Q: What does TPSS give for V2STe2 [#187] (collinear AFM, moments changing sign from one (11-20) plane to the next)?
A: The computed band-gap energy is 0.0 eV.

Task: estimate the PBE+D3(BJ) result for Cd4SSe2Te [#156] (remark: doubtful: so small a gap may close between the k-points).
Answer: computed band-gap energy 0.1 eV